Simulation summary

SnPbSe₂Te [R3m, no. 160], isolated sheet, layer number N = 1
functional: LDA
average DOS within approximately ±0.2 eV of the Fermi level: 0.437 states/eV per atom

ordered W₀.₂₅Mo₀.₇₅(110) surface [Cmme, no. 67], 7.8 Å thick layer
functional: GGA-PBE
average DOS within approximately ±0.2 eV of the Fermi level: 0.992 states/eV per atom

Ga2AsCl [Pmn21], (010) surface, 8.4 Å film
functional: GGA-PBEsol
remark: doubtful: the cell's symmetry or starting geometry may have kept it from a lower structure
average DOS within approximately ±0.2 eV of the Fermi level: 0.136 states/eV per atom

Pt₆STe₅(010) surface [Cm, no. 8], 5.8 Å thick layer
functional: GGA-PBEsol
average DOS within approximately ±0.2 eV of the Fermi level: 0.476 states/eV per atom

tungsten rhenium boride (WReB) [Fmmm, no. 69], (110) surface, 8.1 Å thick layer
functional: GGA-PBE
average DOS within approximately ±0.2 eV of the Fermi level: 0.730 states/eV per atom

PtTe [R-3m], (11-20) surface, 6.0 Å film
functional: LDA
average DOS within approximately ±0.2 eV of the Fermi level: 0.694 states/eV per atom

Hf2ZrC3 [Immm], (001) surface, 9.8 Å film
functional: GGA-PBEsol
average DOS within approximately ±0.2 eV of the Fermi level: 0.331 states/eV per atom

niobium tin sulfide (NbSn₃S₈) [P3̄m1, no. 164], isolated sheet, layer number N = 1
functional: PBE+D3(BJ)
average DOS within approximately ±0.2 eV of the Fermi level: 0.362 states/eV per atom

B27 titanium monosilicide(001) surface, 5.0 Å thick layer
functional: GGA-PBEsol
average DOS within approximately ±0.2 eV of the Fermi level: 1.213 states/eV per atom

intermetallic WRu(112̄0) surface [R3̄m, no. 166], 5.5 Å thick layer
functional: GGA-PBEsol
average DOS within approximately ±0.2 eV of the Fermi level: 1.142 states/eV per atom

intermetallic AgCuSn [I4/mmm, no. 139]
functional: LDA
average DOS within approximately ±0.2 eV of the Fermi level: 0.321 states/eV per atom

AuGaAl, (110) film, about 11 Å thick, with Mg for the outermost Al
functional: r²SCAN+rVV10
average DOS within approximately ±0.2 eV of the Fermi level: 0.363 states/eV per atom

ordered TiGe₀.₅Si₁.₅(100) surface [C2, no. 5], 4.2 Å thick layer
functional: vdW-DF-cx
average DOS within approximately ±0.2 eV of the Fermi level: 0.656 states/eV per atom

BaSi [Cmcm]
functional: GGA-PBE
average DOS within approximately ±0.2 eV of the Fermi level: 0.334 states/eV per atom
average band velocity magnitude at E_F: 2.873 10⁵ m/s

B20 NiSi [P213], (001) surface, 6.7 Å film
functional: GGA-PBEsol
average DOS within approximately ±0.2 eV of the Fermi level: 0.371 states/eV per atom

Cu3Al [Pmmn], (100) surface, 6.4 Å film
functional: LDA
average DOS within approximately ±0.2 eV of the Fermi level: 0.416 states/eV per atom

dhcp aluminum(0001) surface [P6₃/mmc, no. 194], 7.1 Å thick layer
functional: LDA
average DOS within approximately ±0.2 eV of the Fermi level: 0.362 states/eV per atom

Ba2P [R-3m], (10-11) surface, 7.8 Å film
functional: WC
average DOS within approximately ±0.2 eV of the Fermi level: 0.530 states/eV per atom

fluorite-type Ga₂Au(110) surface, 11.0 Å thick layer
functional: GGA-PBE
remark: doubtful
average DOS within approximately ±0.2 eV of the Fermi level: 0.373 states/eV per atom

MoO2-type technetium dioxide(010) surface, 9.5 Å thick layer
functional: r²SCAN
average DOS within approximately ±0.2 eV of the Fermi level: 0.505 states/eV per atom

ZrTiNbN3 [Imm2]
functional: GGA-PBEsol
average DOS within approximately ±0.2 eV of the Fermi level: 0.392 states/eV per atom

intermetallic In₂Ga(010) surface [Fmmm, no. 69], 9.5 Å thick layer
functional: PW91
remark: doubtful
average DOS within approximately ±0.2 eV of the Fermi level: 0.446 states/eV per atom

Si₃CGe₂ [I4̄m2, no. 119]
functional: GGA-PBEsol
remark: doubtful
average DOS within approximately ±0.2 eV of the Fermi level: 0.084 states/eV per atom

TiS [P-6m2], (11-20) surface, 8.1 Å film
functional: r²SCAN
average DOS within approximately ±0.2 eV of the Fermi level: 0.694 states/eV per atom

NaTl (sodium thallide) [Pm3̄m, no. 221], (110) surface, 8.1 Å thick layer
functional: vdW-DF2
average DOS within approximately ±0.2 eV of the Fermi level: 0.626 states/eV per atom

titanium vanadium silicide (TiVSi₄) [Amm2, no. 38]
functional: AM05
average DOS within approximately ±0.2 eV of the Fermi level: 0.507 states/eV per atom

CoAuTl2Al2 [R-3m], (11-20) surface, 8.4 Å film
functional: GGA-PBEsol
average DOS within approximately ±0.2 eV of the Fermi level: 0.634 states/eV per atom

Cu₂Sb (dicopper antimonide) [P4/nmm, no. 129], (001) surface, 6.1 Å thick layer
functional: PBE+D3(BJ)
remark: doubtful
average DOS within approximately ±0.2 eV of the Fermi level: 0.376 states/eV per atom

L12 ZnPt₃(111) surface, 8.9 Å thick layer
functional: PW91
average DOS within approximately ±0.2 eV of the Fermi level: 0.954 states/eV per atom

B2 AlPd(110) surface [Pm3̄m, no. 221], 4.4 Å thick layer
functional: LDA (VWN)
average DOS within approximately ±0.2 eV of the Fermi level: 0.497 states/eV per atom

cobalt nickel silicide (CoNiSi₄) [R3̄m, no. 166], (112̄0) surface, 3.8 Å thick layer
functional: vdW-DF-C09
average DOS within approximately ±0.2 eV of the Fermi level: 0.484 states/eV per atom

AlB2-type yttrium diboride(112̄0) surface, 8.2 Å thick layer
functional: optB88-vdW
average DOS within approximately ±0.2 eV of the Fermi level: 0.375 states/eV per atom